crystal  symmetry  system  theory  remark  result
monoclinic HfO2  P21/c  Rh on Hf's site, in its lowest form at each charge  r2SCAN meta-GGA  not checked against measurements  relaxation volume in charge state -1 with the Fermi level at the valence band maximum 1.2 Å3; charge-state -1 relaxation volume, Fermi level pinned to the conduction band edge 0.3 Å3; dE_f/dε_∥ ((001) biaxial strain, tension positive, charge state -1, E$_{F}$ = E$_{VBM}$) 35 meV/%; strain coefficient of the formation energy for uniaxial stress along [100], tension positive, charge state q = -1, E$_{F}$ = VBM -51 meV/%
cubic diamond (carbon)  -  $\mathrm{Ag_{C}}$, most stable configuration of each charge state  r2SCAN meta-GGA  the spin is unsure  relaxation volume in charge state +1 with the Fermi level at the valence band maximum 13.7 Å3; charge-state +1 relaxation volume, Fermi level pinned to the conduction band edge 14.5 Å3; dE_f/dε_∥ ((001) biaxial strain, tension positive, charge state +1, E$_{F}$ = E$_{VBM}$) -686 meV/%; rate of change of the formation energy with uniaxial-stress tensile strain along [110], q = +1, Fermi energy at the valence band edge, lowest value over orientations -384 meV/%; maximum strain derivative of the defect formation energy over orientations, uniaxial tension along [110], charge state +1, Fermi level at the VBM -294 meV/%
BN  F-43m  Si on B's site next to interstitial H, in its lowest form at each charge  DD-r2SCAN  the pair may not be bound; not checked against measurements  relaxation volume in charge state +2 with the Fermi level at the valence band maximum 11.4 Å3; charge-state +2 relaxation volume, Fermi level pinned to the conduction band edge 12.6 Å3; minimum dE_f/dε over defect orientations for biaxial tensile strain in the (001) plane, q = +2, E$_{F}$ at the VBM -481 meV/%; largest (most positive) strain derivative of the formation energy among defect orientations, (001) biaxial tension, charge state +2, Fermi level at the valence band maximum -429 meV/%; rate of change of the formation energy with uniaxial-stress tensile strain along [110], q = +2, Fermi energy at the valence band edge, lowest value over orientations -317 meV/%; maximum strain derivative of the defect formation energy over orientations, uniaxial tension along [110], charge state +2, Fermi level at the VBM -165 meV/%
Cu2O  Pn-3m  interstitial Zn, in the lowest form on its migration path  DFT (PBEsol)  a rival form or path lies close; not checked against measurements  Ω$_{rel}$ at q = 0 -2.4 Å3
B1 magnesium oxide  -  $\mathrm{H_{i}}$, in the lowest-lying minimum on its diffusion path  r2SCAN meta-GGA  a rival form or path lies close; not checked against measurements  relaxation volume in charge state +1 with the Fermi level at the valence band maximum 4.9 Å3; charge-state +1 relaxation volume, Fermi level pinned to the conduction band edge 14.7 Å3
cubic titanium carbide  -  $\mathrm{B_{i}}$, in the lowest-lying minimum on its diffusion path  RPBE  not checked against measurements  relaxation volume 7.1 Å3
cubic boron arsenide  -  $\mathrm{H_{i}}$–$\mathrm{H_{i}}$ center, most stable configuration of each charge state  DD-r2SCAN  not checked against measurements  Ω$_{rel}$ at q = 0 11.6 Å3; biaxial strain coefficient of the formation energy, (001) plane, tensile strain positive, charge state q = 0 -162 meV/%; dE_f/dε for uniaxial stress ∥ [110] (ε > 0 in tension, q = 0, min. over orientations) -115 meV/%; strain derivative of the defect formation energy for uniaxial stress along [110] (tensile strain positive), charge state 0, maximum over defect orientations -44 meV/%
cubic aluminum arsenide  -  $\mathrm{Si_{Al}}$–$\mathrm{H_{i}}$ center, most stable configuration of each charge state  r2SCAN meta-GGA  not checked against measurements  Ω$_{rel}$ at q = 0 -1.7 Å3; biaxial strain coefficient of the formation energy, (001) plane, tensile strain positive, charge state q = 0 9 meV/%; dE_f/dε (uniaxial stress ∥ [110], tensile ε > 0, q = 0) 4 meV/%
TiSi2  Cmcm  Ti on Si's site paired with interstitial Si, lowest such form found  r2SCAN meta-GGA  -  ΔV$_{rel}$, 108-site supercell 24.7 Å3
β-gallium oxide  -  $\mathrm{H_{i}}$, in the lowest-lying minimum on its diffusion path  DFT (PBEsol)  not checked against measurements  relaxation volume in charge state +1 with the Fermi level at the valence band maximum 2.6 Å3; charge-state +1 relaxation volume, Fermi level pinned to the conduction band edge 9.9 Å3
4H-silicon carbide  -  $\mathrm{O_{C}}$–$\mathrm{P_{Si}}$ center, most stable configuration of each charge state  r2SCAN meta-GGA  not checked against measurements  relaxation volume in charge state +2 with the Fermi level at the valence band maximum 0.0 Å3; charge-state +2 relaxation volume, Fermi level pinned to the conduction band edge 0.7 Å3; dE_f/dε_∥ ((001) biaxial strain, tension positive, charge state +2, E$_{F}$ = E$_{VBM}$) -130 meV/%; rate of change of the formation energy with uniaxial-stress tensile strain along [100], q = +2, Fermi energy at the valence band edge, lowest value over orientations -98 meV/%; maximum strain derivative of the defect formation energy over orientations, uniaxial tension along [100], charge state +2, Fermi level at the VBM 40 meV/%
alpha-Al2O3  R-3c  Ta on Al's site, in its lowest form at each charge  HSE06 hybrid DFT  not checked against measurements  relaxation volume in charge state +1 with the Fermi level at the valence band maximum 9.6 Å3; charge-state +1 relaxation volume, Fermi level pinned to the conduction band edge 17.8 Å3
α-aluminum  -  substitutional vanadium dopant  r2SCAN meta-GGA  the same calculation in PBEsol missed its lab check  relaxation volume -3.0 Å3; biaxial strain coefficient of the formation energy, (111) plane, tensile strain positive 20 meV/%; formation energy change per unit tensile strain under [100] uniaxial stress 6 meV/%
nickel monoaluminide  Pm$\bar{3}$m, no. 221  V_Al–P complex, phosphorus with 8 Ni and 6 Al in its coordination shell  r2SCAN meta-GGA  rough, from a coarse k-mesh  relaxation volume -1.7 Å3
beta-Si3N4  P63/m  vacancy of Si next to interstitial O, in its lowest form at each charge  HSE06 hybrid DFT  not checked against measurements  relaxation volume in charge state -3 with the Fermi level at the valence band maximum 8.2 Å3; charge-state -3 relaxation volume, Fermi level pinned to the conduction band edge 1.5 Å3
body-centered cubic tantalum  -  $\mathrm{Sc_{Ta}}$  DFT (PBEsol)  this method missed its lab check  relaxation volume 3.1 Å3; biaxial strain coefficient of the formation energy, (110) plane, tensile strain positive -39 meV/%; formation energy change per unit tensile strain under [100] uniaxial stress -11 meV/%
IrAl  Pm$\bar{3}$m, no. 221  $\mathrm{Al_{Ir}}$  r2SCAN meta-GGA  -  ΔV$_{rel}$, 216-site supercell 2.7 Å3; minimum interatomic distance between the defect atom and Al 2.64 Å; Bader net charge of the aluminum atom forming the defect 1.58 e
quartz (silica)  P3$_{2}$21, no. 154  $\mathrm{Cu_{Si}}$, most stable configuration of each charge state  r2SCAN meta-GGA  not checked against measurements  relaxation volume in charge state -1 with the Fermi level at the valence band maximum 8.1 Å3; charge-state -1 relaxation volume, Fermi level pinned to the conduction band edge -6.8 Å3
wurtzite zinc oxide  P6$_{3}$mc, no. 186  $\mathrm{B_{i}}$, in the lowest-lying minimum on its diffusion path  HSE06 hybrid DFT  not checked against measurements  relaxation volume in charge state +3 with the Fermi level at the valence band maximum 28.0 Å3; charge-state +3 relaxation volume, Fermi level pinned to the conduction band edge 35.8 Å3
fcc copper  -  substitutional vanadium dopant  DFT (PBEsol)  this method missed its lab check  relaxation volume 3.0 Å3; biaxial strain coefficient of the formation energy, (111) plane, tensile strain positive -40 meV/%; formation energy change per unit tensile strain under [100] uniaxial stress -6 meV/%
osbornite (titanium nitride)  -  $\mathrm{P_{N}}$–$\mathrm{Va_{N}}$ center, in the lowest-lying minimum on its diffusion path  DFT (PBEsol)  a rival form or path lies close; not checked against measurements  relaxation volume 11.0 Å3
rhodium silicide  P2$_{1}$3, no. 198  $\mathrm{Rh_{i}}$, in an interstitial hole (non-split), lowest formation energy among the sites found  r2SCAN meta-GGA  -  ΔV$_{rel}$, 128-site supercell 25.6 Å3; Bader charge of the Rh interstitial -1.73 e
HfSiO4  I41/amd  Zn on Hf's site, in its lowest form at each charge  HSE06 hybrid DFT  not checked against measurements  Ω$_{rel}$ at q = 0 3.1 Å3; biaxial strain coefficient of the formation energy, (001) plane, tensile strain positive, charge state q = 0 20 meV/%; dE_f/dε for uniaxial stress ∥ [100] (ε > 0 in tension, q = 0, min. over orientations) -26 meV/%; strain derivative of the defect formation energy for uniaxial stress along [100] (tensile strain positive), charge state 0, maximum over defect orientations 45 meV/%
HZO  Pc, no. 7  $\mathrm{Pt_{i}}$, chemically ordered alloy, most stable configuration on the diffusion path  r2SCAN meta-GGA  a rival form or path lies close; not checked against measurements  relaxation volume in charge state +2 with the Fermi level at the valence band maximum 21.8 Å3; charge-state +2 relaxation volume, Fermi level pinned to the conduction band edge 26.0 Å3
Ni$_{5}$Al$_{3}$  Cmmm, no. 65  $\mathrm{Ni_{i}}$, Ni–Ni dumbbell at Ni site, axis close to ⟨010⟩, lattice setting a < b  r2SCAN meta-GGA  -  ΔV$_{rel}$, 128-site supercell 18.6 Å3
rhodium aluminide  Pm$\bar{3}$m, no. 221  $\mathrm{Al_{i}}$, Al-Rh dumbbell on the Rh site, approximately along ⟨1-10⟩  r2SCAN meta-GGA  -  ΔV$_{rel}$, 108-site supercell 27.0 Å3; Bader charge of the Al interstitial 1.59 e
zinc-blende SiGe  -  $\mathrm{Ge_{i}}$, chemically ordered alloy, most stable configuration at every charge state  DD-r2SCAN  the same atoms are lower as another defect; not checked against measurements  Ω$_{rel}$ at q = 0 17.9 Å3; min. slope of formation energy vs. (001) biaxial tensile strain across orientational variants of the defect, charge 0 -158 meV/%; maximum dE_f/dε over defect orientations for biaxial tensile strain in the (001) plane, charge state 0 -110 meV/%; dE_f/dε for uniaxial stress ∥ [110] (ε > 0 in tension, q = 0, min. over orientations) -131 meV/%; strain derivative of the defect formation energy for uniaxial stress along [110] (tensile strain positive), charge state 0, maximum over defect orientations -22 meV/%
B2 ruthenium aluminide  Pm$\bar{3}$m, no. 221  $\mathrm{Y_{Al}}$  RPBE  not checked against measurements  relaxation volume 12.9 Å3; biaxial strain coefficient of the formation energy, (001) plane, tensile strain positive -166 meV/%; formation energy change per unit tensile strain under [100] uniaxial stress -56 meV/%
Au  Fm-3m  Cd on Au's site  RPBE  the same calculation in PBEsol missed its lab check  relaxation volume 2.4 Å3; biaxial strain coefficient of the formation energy, (111) plane, tensile strain positive -10 meV/%; formation energy change per unit tensile strain under [100] uniaxial stress -1 meV/%
diamond cubic silicon  Fd$\bar{3}$m, no. 227  $\mathrm{H_{i}}$–$\mathrm{H_{i}}$ center, most stable configuration of each charge state  r2SCAN meta-GGA  -  Ω$_{rel}$ at q = 0 5.1 Å3; min. slope of formation energy vs. (001) biaxial tensile strain across orientational variants of the defect, charge 0 -45 meV/%; maximum dE_f/dε over defect orientations for biaxial tensile strain in the (001) plane, charge state 0 -36 meV/%; dE_f/dε for uniaxial stress ∥ [110] (ε > 0 in tension, q = 0, min. over orientations) -21 meV/%; strain derivative of the defect formation energy for uniaxial stress along [110] (tensile strain positive), charge state 0, maximum over defect orientations -17 meV/%
B31 nickel monosilicide  -  $\mathrm{Zn_{Ni}}$  r2SCAN meta-GGA  not checked against measurements  relaxation volume 5.6 Å3; biaxial strain coefficient of the formation energy, (001) plane, tensile strain positive -111 meV/%; formation energy change per unit tensile strain under [100] uniaxial stress -9 meV/%
rhodium  Fm$\bar{3}$m, no. 225  $\mathrm{Ag_{Rh}}$  r2SCAN meta-GGA  -  ΔV$_{rel}$, 216-site supercell 3.3 Å3; minimum interatomic distance between the defect atom and Rh 2.73 Å; Bader net charge of the silver atom forming the defect 0.06 e